First-principles data

N on O's site in amorphous In-Ga oxide (In:Ga = 3:1), mean over 4 sites with 3 In + 1 Ga around the replaced O / HSE06 hybrid DFT (remark: a learned potential made the glass; not checked against measurements, and a related check on crystals missed; the sites that gave a value needn't be typical) / energy change on filling the oxygen vacancy from ½N₂ (charge 0 before and -1 after, Fermi level at the conduction band edge, negative if favourable): 0.42 eV
N-for-O substitution in amorphous In-Zn oxide with 1 In to every 2 Zn, O site originally coordinated by Zn (1.88 Å) and two In (2.03 and 2.05 Å) / HISS (remark: a learned potential made the glass; not checked against measurements, and a related check on crystals missed; one site in one model) / energy change on filling the oxygen vacancy from ½N₂ (charge 0 before and -1 after, Fermi level at the conduction band edge, negative if favourable): 0.55 eV / energy change on filling the oxygen vacancy from ½N₂ (charge +2 before and -1 after, Fermi level at the conduction band edge, negative if favourable): -1.11 eV
F_O in a-Ga₂O₃, at an O site with original Ga–O bond lengths of 1.86, 1.89 and 1.96 Å / HSE06 (relaxed in HSE06) (remark: a learned potential made the glass; not checked against measurements; one site in one model) / energy change on filling the oxygen vacancy from ½F₂ (charge 0 before and +1 after, Fermi level at the conduction band edge, negative if favourable): -3.83 eV
chlorine incorporated in place of oxygen in a low-density amorphous InGaZnO₄ network (mass density 5.53 g/cm³), on a threefold-coordinated O site with Ga (1.81, 1.90 Å) and In (2.14 Å) neighbors in the pristine host / DD-PBE0 (remark: a learned potential made the glass; not checked against measurements; one site in one model) / energy change on filling the oxygen vacancy from ½Cl₂ (charge 0 before and +1 after, Fermi level at the conduction band edge, negative if favourable): -1.37 eV / energy change on filling the oxygen vacancy from ½Cl₂ (charge +2 before and +1 after, Fermi level at the conduction band edge, negative if favourable): -1.93 eV
Cl-for-O substitution in amorphous In-Zn oxide with 1 In to every 3 Zn, 4-fold O site, pre-defect distances 1.92/2.15 Å to Zn and 2.17/2.43 Å to In / DD-PBE0 (remark: a learned potential made the glass; not checked against measurements; one site in one model) / energy change on filling the oxygen vacancy from ½Cl₂ (charge 0 before and +1 after, Fermi level at the conduction band edge, negative if favourable): -1.38 eV / energy change on filling the oxygen vacancy from ½Cl₂ (charge +2 before and +1 after, Fermi level at the conduction band edge, negative if favourable): -1.86 eV
nitrogen substituting for oxygen in amorphous indium gallium zinc oxide (In:Ga:Zn = 1:2:1), on a threefold-coordinated O site with Zn (1.87, 1.91 Å) and In (1.99 Å) neighbors in the pristine host / HISS (remark: a learned potential made the glass; not checked against measurements, and a related check on crystals missed; one site in one model) / energy change on filling the oxygen vacancy from ½N₂ (charge 0 before and -1 after, Fermi level at the conduction band edge, negative if favourable): -0.05 eV / energy change on filling the oxygen vacancy from ½N₂ (charge +2 before and -1 after, Fermi level at the conduction band edge, negative if favourable): -1.81 eV
N-for-O substitution in amorphous Ga-Zn oxide with 1 Ga to every 2 Zn, O site originally coordinated by Ga (1.82 Å) and two Zn (1.92 and 1.99 Å) / DD-PBE0 (remark: a learned potential made the glass; not checked against measurements, and a related check on crystals missed; one site in one model) / energy change on filling the oxygen vacancy from ½N₂ (charge 0 before and -1 after, Fermi level at the conduction band edge, negative if favourable): -0.70 eV / energy change on filling the oxygen vacancy from ½N₂ (charge +2 before and -1 after, Fermi level at the conduction band edge, negative if favourable): -3.00 eV
nitrogen substituting for oxygen in amorphous indium gallium zinc oxide (In:Ga:Zn = 2:1:1), on a threefold-coordinated O site with Ga (1.83, 1.88 Å) and In (2.12 Å) neighbors in the pristine host / HSE06 (relaxed in HSE06) (remark: a learned potential made the glass; not checked against measurements, and a related check on crystals missed; one site in one model) / energy change on filling the oxygen vacancy from ½N₂ (charge 0 before and -1 after, Fermi level at the conduction band edge, negative if favourable): 0.04 eV / energy change on filling the oxygen vacancy from ½N₂ (charge +2 before and -1 after, Fermi level at the conduction band edge, negative if favourable): 0.53 eV
chlorine substituting for oxygen in amorphous indium gallium zinc oxide (In:Ga:Zn = 4:1:1), O site, original bond lengths 2.07 Å (Ga) and 2.18, 2.19, 2.20 Å (In) / DD-PBE0 (remark: a learned potential made the glass; not checked against measurements; one site in one model) / energy change on filling the oxygen vacancy from ½Cl₂ (charge +2 before and +1 after, Fermi level at the conduction band edge, negative if favourable): -0.67 eV
fluorine substituting for oxygen in amorphous indium gallium zinc oxide (In:Ga:Zn = 2:1:3), fourfold oxygen site, bonds of 2.10, 2.10 and 2.26 Å to In and 2.17 Å to Zn before defect formation / HSE06 (relaxed in HSE06) (remark: a learned potential made the glass; not checked against measurements; one site in one model) / energy change on filling the oxygen vacancy from ½F₂ (charge 0 before and +1 after, Fermi level at the conduction band edge, negative if favourable): -4.97 eV / energy change on filling the oxygen vacancy from ½F₂ (charge +2 before and +1 after, Fermi level at the conduction band edge, negative if favourable): -4.19 eV
chlorine substituting for oxygen in amorphous indium gallium zinc oxide (In:Ga:Zn = 2:1:2), avg. over sites / HSE06 (relaxed in HSE06) (remark: a learned potential made the glass; not checked against measurements) / energy change on filling the oxygen vacancy from ½Cl₂ (charge 0 before and +1 after, Fermi level at the conduction band edge, negative if favourable): -1.56 eV
fluorine substituting for oxygen in amorphous indium gallium zinc oxide (In:Ga:Zn = 5:1:3), 4-fold O site, pre-defect distances 1.91/1.98 Å to Zn and 2.29/2.50 Å to In / HISS (remark: a learned potential made the glass; not checked against measurements; one site in one model; includes a lasting rearrangement of the glass) / energy change on filling the oxygen vacancy from ½F₂ (charge 0 before and +1 after, Fermi level at the conduction band edge, negative if favourable): -5.77 eV / energy change on filling the oxygen vacancy from ½F₂ (charge +2 before and +1 after, Fermi level at the conduction band edge, negative if favourable): -5.04 eV
chlorine substituting for oxygen in amorphous indium gallium zinc oxide (In:Ga:Zn = 1:3:2), where the removed O had bonds to Ga (1.84 and 2.01 Å) and Zn (1.98 and 2.16 Å) / HSE06 (relaxed in HSE06) (remark: a learned potential made the glass; not checked against measurements; one site in one model; a lower form of another sort isn't counted) / energy change on filling the oxygen vacancy from ½Cl₂ (charge 0 before and +1 after, Fermi level at the conduction band edge, negative if favourable): -0.55 eV / energy change on filling the oxygen vacancy from ½Cl₂ (charge +2 before and +1 after, Fermi level at the conduction band edge, negative if favourable): -0.77 eV
Cl on O's site in amorphous In-Ga-Zn oxide (In:Ga:Zn = 1:1:2), mean over sites / HSE06 (relaxed in HSE06) (remark: a learned potential made the glass; not checked against measurements; the sites that gave a value needn't be typical) / energy change on filling the oxygen vacancy from ½Cl₂ (charge 0 before and +1 after, Fermi level at the conduction band edge, negative if favourable): -1.46 eV
N-for-O substitution in amorphous In-Zn oxide with 1 In to every 1 Zn, at the oxygen site with four indium nearest neighbours at 2.10, 2.14, 2.17 and 2.18 Å prior to defect formation / HSE06 (relaxed in HSE06) (remark: a learned potential made the glass; not checked against measurements, and a related check on crystals missed; one site in one model) / energy change on filling the oxygen vacancy from ½N₂ (charge 0 before and -1 after, Fermi level at the conduction band edge, negative if favourable): 0.78 eV / energy change on filling the oxygen vacancy from ½N₂ (charge +2 before and -1 after, Fermi level at the conduction band edge, negative if favourable): 1.30 eV
N on O's site in amorphous In-Ga-Zn oxide (In:Ga:Zn = 3:1:1), mean over sites / HSE06 (relaxed in HSE06) (remark: a learned potential made the glass; not checked against measurements, and a related check on crystals missed) / energy change on filling the oxygen vacancy from ½N₂ (charge 0 before and -1 after, Fermi level at the conduction band edge, negative if favourable): 0.78 eV
F on O's site in amorphous In2O3, at an O site originally bonded to In at 2.05 Å, In at 2.11 Å, In at 2.20 Å, In at 2.23 Å / HSE06 hybrid DFT (remark: a learned potential made the glass; not checked against measurements; one site in one model) / energy change on filling the oxygen vacancy from ½F₂ (charge 0 before and +1 after, Fermi level at the conduction band edge, negative if favourable): -4.79 eV / energy change on filling the oxygen vacancy from ½F₂ (charge +2 before and +1 after, Fermi level at the conduction band edge, negative if favourable): -4.53 eV
fluorine substituting for oxygen in amorphous indium gallium zinc oxide (In:Ga:Zn = 5:1:6), O site originally coordinated by Ga (1.84 Å) and two In (2.06 and 2.16 Å) / HISS (remark: a learned potential made the glass; not checked against measurements; one site in one model; includes a lasting rearrangement of the glass) / energy change on filling the oxygen vacancy from ½F₂ (charge 0 before and +1 after, Fermi level at the conduction band edge, negative if favourable): -3.47 eV / energy change on filling the oxygen vacancy from ½F₂ (charge +2 before and +1 after, Fermi level at the conduction band edge, negative if favourable): -4.94 eV
F-for-O substitution in amorphous Ga-Zn oxide with 1 Ga to every 1 Zn, O site originally coordinated by Ga (1.80 Å) and two Zn (1.85 and 1.96 Å) / DD-PBE0 (remark: a learned potential made the glass; not checked against measurements; one site in one model; includes a lasting rearrangement of the glass) / energy change on filling the oxygen vacancy from ½F₂ (charge 0 before and +1 after, Fermi level at the conduction band edge, negative if favourable): -2.87 eV / energy change on filling the oxygen vacancy from ½F₂ (charge +2 before and +1 after, Fermi level at the conduction band edge, negative if favourable): -5.50 eV
N-for-O substitution in amorphous In-Ga oxide with 1 In to every 2 Ga, at an O site with original Ga–O bond lengths of 1.87, 1.88 and 2.04 Å / r2SCAN meta-GGA (remark: a learned potential made the glass; not checked against measurements, and a related check on crystals missed; one site in one model) / energy change on filling the oxygen vacancy from ½N₂ (charge 0 before and -1 after, Fermi level at the conduction band edge, negative if favourable): -0.76 eV / energy change on filling the oxygen vacancy from ½N₂ (charge +2 before and -1 after, Fermi level at the conduction band edge, negative if favourable): -0.14 eV
F-for-O substitution in amorphous In-Ga oxide with 2 In to every 1 Ga, at the oxygen site with four indium nearest neighbours at 2.08, 2.14, 2.15 and 2.40 Å prior to defect formation / HISS (remark: a learned potential made the glass; not checked against measurements; one site in one model) / energy change on filling the oxygen vacancy from ½F₂ (charge 0 before and +1 after, Fermi level at the conduction band edge, negative if favourable): -4.93 eV / energy change on filling the oxygen vacancy from ½F₂ (charge +2 before and +1 after, Fermi level at the conduction band edge, negative if favourable): -5.21 eV
N-for-O substitution in amorphous Ga-Zn oxide with 2 Ga to every 1 Zn, at an O site with original Ga–O bond lengths of 1.84, 1.86 and 1.89 Å / HSE06 hybrid DFT (remark: a learned potential made the glass; not checked against measurements, and a related check on crystals missed; one site in one model) / energy change on filling the oxygen vacancy from ½N₂ (charge 0 before and -1 after, Fermi level at the conduction band edge, negative if favourable): -1.05 eV / energy change on filling the oxygen vacancy from ½N₂ (charge +2 before and -1 after, Fermi level at the conduction band edge, negative if favourable): -2.27 eV
Cl-for-O substitution in amorphous Ga-Zn oxide with 5 Ga to every 1 Zn, at an O site with original Ga–O bond lengths of 1.84, 1.92 and 1.96 Å / HISS (remark: a learned potential made the glass; not checked against measurements; one site in one model) / energy change on filling the oxygen vacancy from ½Cl₂ (charge 0 before and +1 after, Fermi level at the conduction band edge, negative if favourable): -1.25 eV / energy change on filling the oxygen vacancy from ½Cl₂ (charge +2 before and +1 after, Fermi level at the conduction band edge, negative if favourable): -2.23 eV
N-for-O substitution in amorphous In-Ga oxide with 1 In to every 5 Ga, on a threefold-coordinated O site with Ga (1.83, 1.85 Å) and In (2.13 Å) neighbors in the pristine host / r2SCAN meta-GGA (remark: a learned potential made the glass; not checked against measurements, and a related check on crystals missed; one site in one model) / energy change on filling the oxygen vacancy from ½N₂ (charge 0 before and -1 after, Fermi level at the conduction band edge, negative if favourable): -0.47 eV / energy change on filling the oxygen vacancy from ½N₂ (charge +2 before and -1 after, Fermi level at the conduction band edge, negative if favourable): -2.17 eV
F on O's site in amorphous In-Ga-Zn oxide (In:Ga:Zn = 3:2:1), at an O site originally bonded to Ga at 1.88 Å, Zn at 1.98 Å, In at 2.36 Å, In at 2.58 Å / HISS (remark: a learned potential made the glass; not checked against measurements; one site in one model) / energy change on filling the oxygen vacancy from ½F₂ (charge 0 before and +1 after, Fermi level at the conduction band edge, negative if favourable): -5.00 eV / energy change on filling the oxygen vacancy from ½F₂ (charge +2 before and +1 after, Fermi level at the conduction band edge, negative if favourable): -5.57 eV
fluorine substituting for oxygen in amorphous indium gallium zinc oxide (In:Ga:Zn = 2:3:1), 4-fold O site, pre-defect distances 1.94/2.06 Å to Ga and 2.23/2.37 Å to In / HSE06 (relaxed in HSE06) (remark: a learned potential made the glass; not checked against measurements; one site in one model) / energy change on filling the oxygen vacancy from ½F₂ (charge 0 before and +1 after, Fermi level at the conduction band edge, negative if favourable): -4.72 eV / energy change on filling the oxygen vacancy from ½F₂ (charge +2 before and +1 after, Fermi level at the conduction band edge, negative if favourable): -4.77 eV
chlorine substituting for oxygen in amorphous indium gallium zinc oxide (In:Ga:Zn = 10:1:1), fourfold O site in the pristine host, with Zn at 1.97 Å, In at 2.13 and 2.21 Å, and Ga at 2.15 Å / r2SCAN meta-GGA (remark: a learned potential made the glass; not checked against measurements; one site in one model) / energy change on filling the oxygen vacancy from ½Cl₂ (charge +2 before and +1 after, Fermi level at the conduction band edge, negative if favourable): -1.45 eV
F on O's site in amorphous In-Zn oxide (In:Zn = 5:1), at an O site originally bonded to Zn at 1.86 Å, Zn at 1.98 Å, In at 2.04 Å / DD-PBE0 (remark: a learned potential made the glass; not checked against measurements; one site in one model) / energy change on filling the oxygen vacancy from ½F₂ (charge 0 before and +1 after, Fermi level at the conduction band edge, negative if favourable): -3.47 eV / energy change on filling the oxygen vacancy from ½F₂ (charge +2 before and +1 after, Fermi level at the conduction band edge, negative if favourable): -4.66 eV
fluorine substituting for oxygen in amorphous indium gallium zinc oxide (In:Ga:Zn = 1:4:1), original O-site coordination: Ga, Zn and In at 1.91, 1.92 and 2.44 Å, respectively / HSE06 hybrid DFT (remark: a learned potential made the glass; not checked against measurements; one site in one model) / energy change on filling the oxygen vacancy from ½F₂ (charge 0 before and +1 after, Fermi level at the conduction band edge, negative if favourable): -4.64 eV / energy change on filling the oxygen vacancy from ½F₂ (charge +2 before and +1 after, Fermi level at the conduction band edge, negative if favourable): -4.39 eV
chlorine substituting for oxygen in amorphous indium gallium zinc oxide (In:Ga:Zn = 4:2:3), O site, original bond lengths 2.08 Å (Zn) and 2.11, 2.18, 2.21 Å (In) / HISS (remark: a learned potential made the glass; not checked against measurements; one site in one model) / energy change on filling the oxygen vacancy from ½Cl₂ (charge 0 before and +1 after, Fermi level at the conduction band edge, negative if favourable): -1.39 eV / energy change on filling the oxygen vacancy from ½Cl₂ (charge +2 before and +1 after, Fermi level at the conduction band edge, negative if favourable): -1.76 eV
N-for-O substitution in amorphous Ga-Zn oxide with 1 Ga to every 5 Zn, on a threefold-coordinated O site with Zn (1.88, 1.90 Å) and Ga (1.98 Å) neighbors in the pristine host / HSE06 (relaxed in HSE06) (remark: a learned potential made the glass; not checked against measurements, and a related check on crystals missed; one site in one model; includes a lasting rearrangement of the glass) / energy change on filling the oxygen vacancy from ½N₂ (charge 0 before and -1 after, Fermi level at the conduction band edge, negative if favourable): 1.17 eV / energy change on filling the oxygen vacancy from ½N₂ (charge +2 before and -1 after, Fermi level at the conduction band edge, negative if favourable): 0.44 eV
fluorine substituting for oxygen in amorphous indium gallium zinc oxide (In:Ga:Zn = 1:3:6), 4-fold O site, pre-defect distances 1.87/1.95 Å to Ga and 1.99/2.33 Å to Zn / HISS (remark: a learned potential made the glass; not checked against measurements; one site in one model) / energy change on filling the oxygen vacancy from ½F₂ (charge 0 before and +1 after, Fermi level at the conduction band edge, negative if favourable): -4.38 eV / energy change on filling the oxygen vacancy from ½F₂ (charge +2 before and +1 after, Fermi level at the conduction band edge, negative if favourable): -4.98 eV